crystal, space group, system, measured, method, result
beta-Si3N4, P63/m, -, Si3N4 (amorphous): band gap = 5.0 eV (298 K), DD-RSH-CAM, theoretical band gap E_g 6.91 eV
NaLaSe2, R-3m, -, -, DFT-r2SCAN, net magnetization 0.00 μB per atom
CrTiTe5, P21/m, -, -, r²SCAN+rVV10, mean atomic volume 27.0 Å³ per atom
orthorhombic yttrium molybdate, Pbcn, Nb substitutional on Mo (Nb_Mo), -, "r²SCAN, against HSE06's band edges", "deepest defect transition level, from the nearer of the VBM and CBM 2.06 eV; acceptor level position above E_v 2.06 eV"
YMgAg, P-62m, -, -, DFT-r2SCAN, formation energy -0.29 eV atom⁻¹
HfSiP, P4/nmm, -, -, r²SCAN+rVV10, net magnetization 0.00 μB per atom
ZrCoGa, P-62m, -, -, DFT-r2SCAN, compression modulus 144 GPa
Ni2RhB, Pnma, "(010) surface, slab: large", -, DFT-r2SCAN, carbon adsorption energy calculated with the r²SCAN functional 2.02 eV; oxygen adsorption energy calculated with the r²SCAN functional -0.93 eV; carbon adsorption energy minus oxygen adsorption energy with the r2SCAN meta-GGA functional 2.948 eV